When Y on Zr's site next to interstitial H in ZrSiO4 (I41/amd) (charge 0, atom: O with 1 H at 0.99 Å, 1 Si at 1.70 Å, 1 Zr at 2.33 Å and 1 Y at 2.52 Å, 1.0 Å from the defect) is calculated with PBEsol ΔSCF on r2SCAN geometries (remark: such values missed their lab check), the O 1s BE shift vs. pristine crystal is 2.25 eV. We ran HSE06 ΔSCF on an O atom (bonded to 2 Si at 1.64 to 1.65 Å with an angle of 142°; 2.0 Å from the defect's centre; at the Si/SiO2 interface at the channel's upper face) at a Si dangling bond (backed by two Si and one O) with added F (charge 0; 0.2 Å into the amorphous SiO2 from the Si/SiO2 interface at the channel's upper face) in a stack of HfO2/SiO2:N/Si(001) (remark: atoms' shifts narrowly missed their lab check; one small model of the interface) and found that its defect-induced shift in the O 1s binding energy of the same atom is 0.18 eV. We ran PBEsol ΔSCF on r2SCAN geometries on Li_Mg–Al_Mg in B1 MgO (charge 0, atom: O with 1 Al at 1.93 Å, 4 Mg at 2.06 to 2.22 Å and 1 Li at 2.18 Å, 1.9 Å from the defect) (remark: such values missed their lab check) and found that its O 1s BE shift vs. pristine crystal is 0.07 eV. We ran r2SCAN ΔSCF on an O atom (of a hydroxyl; neighbours Ga at 1.89 Å (which has 4 O), Ga at 2.00 Å (4 O); H at 1.035 Å; 1.03 Å from the defect) at an O vacancy holding two H (charge +2; as one H on metal and a hydroxyl; the missing O was bonded to 3 Ga; nearest metals Ga at 1.8 Å, Ga at 1.8 Å, Ga at 2.3 Å, Ga at 2.9 Å and Ga at 3.3 Å) in Ga2O3 with an amorphous structure (remark: a learned potential made the glass; without the cell's charged background, about 0.2 eV higher per unit of positive charge) and found that its O 1s binding energy relative to the average for oxygen in the defect-free film is 0.73 eV. When an O atom (neighbours Ga at 1.93 Å (which has 4 O), Zn at 2.01 Å (4 O), Zn at 2.08 Å (4 O), In at 2.18 Å (5 O); 2.56 Å from the defect) at an O vacancy holding two H (charge 0; as two H on metals; the missing O was bonded to 3 In and 1 Ga; nearest metals Ga at 1.9 Å, In at 2.3 Å, In at 2.4 Å, In at 2.8 Å and Zn at 3.3 Å) in low-density amorphous structure of InGaZnO4 at 5.53 grams per cubic centimetre is calculated with HSE06 ΔSCF on r2SCAN geometries (remark: not checked against measurements; a learned potential made the glass; includes a lasting rearrangement of the glass), the O 1s binding energy relative to the average for oxygen in the defect-free film is -0.35 eV. We ran r2SCAN ΔSCF on HSE06 geometries on an O atom (bonded to 2 Si at 1.71 to 1.76 Å and 1 Zr at 2.16 Å; 1.5 Å from the defect's centre; 0.7 Å into the amorphous SiO2 from the interface) at an O vacancy (charge +2; 0.3 Å into the amorphous Hf0.5Zr0.5O2 from the interface) in a stack of Hf0.5Zr0.5O2 on SiO2 (both amorphous) (remark: atoms' shifts narrowly missed their lab check; one small model of the interface; includes a wider rearrangement of the stack; atoms move off their sites) and found that its defect-induced shift in the O 1s binding energy of the same atom is 3.36 eV. We ran HSE06 ΔSCF on r2SCAN+rVV10 geometries on an O atom (bonded to C, and to La of the surface; accepting an H bond from O) of intact adsorbed acetylacetone (enol) on hydroxylated hexagonal La2O3(0001) surface at a coverage of 10.0 OH nm⁻² (coverage 0.83 per nm²) (remark: its lab check passed, but had no case like this; one of several forms of this termination; the surface is metastable, as it has a lower form; the substrate's O line converged slowly; at best metastable, as a reacted form is lower; a bond of the surface opens; a little less sure, as it converged slowly) and found that its binding energy offset of the oxygen 1s photoemission peak from the substrate's own peak is 2.35 eV. When an O atom (of a hydroxyl; neighbours Ga at 2.02 Å (which has 4 O), Zn at 2.03 Å (4 O), Zn at 2.24 Å (5 O); H at 0.970 Å; 0.97 Å from the defect) at an O vacancy holding two H (charge +2; as one H on metal and a hydroxyl; the missing O was bonded to 1 Ga and 3 Zn; nearest metals Ga at 1.7 Å, Zn at 2.3 Å, Zn at 2.8 Å, Zn at 3.0 Å and Zn at 3.4 Å) in amorphous Ga-Zn oxide (Ga:Zn = 1:2) is calculated with r2SCAN ΔSCF (remark: a learned potential made the glass; without the cell's charged background, about 0.2 eV higher per unit of positive charge), the O 1s binding energy relative to the average for oxygen in the defect-free film is 2.15 eV. When H_i–Mg_Ti in tetragonal SrTiO3 (I4/mcm, No. 140) (charge -1, atom: O with 1 H at 0.98 Å, 1 Mg at 2.08 Å, 1 Ti at 2.08 Å and 4 Sr at 2.63 to 3.00 Å, 1.0 Å from the defect) is calculated with r2SCAN ΔSCF (remark: such values missed their lab check), the O 1s core-level shift relative to the same site in the perfect crystal is 1.88 eV, the O 1s core-level binding energy shift relative to the average over O sites in the perfect crystal is 1.89 eV, the initial-state O 1s binding-energy shift with respect to the corresponding site in the pristine crystal is 0.81 eV and the ΔEB(O 1s) due to final-state effects (vs. the same site in the pristine host) is 1.07 eV. When an O atom (neighbours Ga at 1.84 Å (which has 4 O), Zn at 1.94 Å (4 O), In at 2.13 Å (5 O); 2.44 Å from the defect) at an O vacancy with one H 2.4 Å away (charge -1; as H on metal; the missing O was bonded to 2 In, 1 Ga and 1 Zn; the metals nearest to the vacant site are In at 1.5 Å, In at 1.8 Å, Zn at 2.6 Å, Ga at 2.9 Å and Zn at 3.7 Å) in amorphous InGaZnO_x (In/Ga/Zn molar ratio 5/1/3) is calculated with LAK ΔSCF on r2SCAN geometries (remark: not checked against measurements; a learned potential made the glass; it may ionize in a larger cell; metals trap two of the electrons, and in HSE06 such forms are almost never as stable as charge +1; without the cell's charged background, about 0.2 eV higher per unit of positive charge), the O 1s binding energy relative to the average for oxygen in the defect-free film is -0.37 eV. We ran HSE06 ΔSCF on r2SCAN+rVV10 geometries on an O atom (in HORu; bonded to H and Ru; accepting an H bond from O) of the adsorbed product of the step O-Ru(C5H5)* + H2O + H2O → O-Ru(OH)* + CpH + H2O (earlier: RuCp2 binds at O-H and loses Cp as CpH) on α-cristobalite SiO2(101) with 4.9 single silanols per nm² (coverage 0.61 per nm²) (remark: not checked against measurements; the product may have lower forms) and found that its O 1s chemical shift referenced to the oxygen atom bonded to 2 H in the free H2O molecule is -2.95 eV. When an O atom (bonded to 1 H at 1.02 Å and 2 Ga at 1.86 to 2.02 Å; bonded to the added H; 4.2 Å into the amorphous InGaZnO4 from the interface) at a Ga vacancy with added H (charge -2; 3.0 Å into the amorphous InGaZnO4 from the interface) in a stack of SiO2 on InGaZnO4 (both amorphous) is calculated with HSE06 ΔSCF (remark: atoms' shifts narrowly missed their lab check; one small model of the interface; includes a wider rearrangement of the stack), the O 1s CLS vs. mean BE inside defect-free a-InGaZnO4 is 0.76 eV. When an O atom (neighbours Ga at 1.90 Å (which has 5 O), Zn at 1.97 Å (4 O), In at 2.19 Å (6 O), In at 2.23 Å (6 O)) in amorphous InGaZnO_x (In/Ga/Zn molar ratio 3/2/1) (defect-free, quenched sample 8) is calculated with HSE06 ΔSCF on r2SCAN geometries (remark: not checked against measurements; a learned potential made the glass), the O 1s binding energy relative to the average for oxygen in the defect-free film is 0.36 eV. We ran PBEsol ΔSCF on r2SCAN+rVV10 geometries on an O atom (in a molecule with no bond to the surface; bonded to C and Si; one of 4 alike) of intact adsorbed Si(OEt)4 on hydroxylated α-Al2O3(0001), with 15.3 bridging OH per nm² (coverage 0.73 per nm²) (remark: not checked against measurements) and found that its shift in oxygen 1s binding energy from that of oxygen bonded to carbon and silicon in tetraethoxysilane vapour is -0.57 eV. When an O atom (neighbours Ga at 1.88 Å (which has 4 O), Ga at 1.96 Å (5 O), Ga at 2.02 Å (5 O); 2.61 Å from the defect) at an O vacancy (charge +2; the missing O was bonded to 1 In and 2 Ga; nearest metals In at 1.8 Å, Ga at 2.2 Å, Ga at 2.5 Å, In at 3.2 Å and Ga at 3.5 Å) in amorphous InGaZnO_x (In/Ga/Zn molar ratio 1/4/1) is calculated with r2SCAN ΔSCF (remark: not checked against measurements; a learned potential made the glass; includes a lasting rearrangement of the glass; without the cell's charged background, about 0.2 eV higher per unit of positive charge), the O 1s binding energy relative to the average for oxygen in the defect-free film is 0.08 eV. When an O atom (bonded to 1 Si at 1.61 Å and 1 Ti at 1.96 Å with an angle of 130°; 2.4 Å from the defect's centre; 2.0 Å into the amorphous SiO2 from the electrode's outer plane) at an O vacancy (2.0 Å into the amorphous SiO2 from the electrode's outer plane) in a stack of amorphous SiO2 between TiN(001) electrodes with 1.7 more O per nm² is calculated with PBEsol ΔSCF on r2SCAN geometries (remark: atoms' shifts narrowly missed their lab check; one small model of the interface), the defect-induced shift in the O 1s binding energy of the same atom is -0.14 eV, the initial-state part of the defect-induced O 1s BE shift (same atom, with vs. without the defect) is 0.12 eV and the O 1s ΔBE, final-state part (with defect minus without, same atom) is -0.26 eV.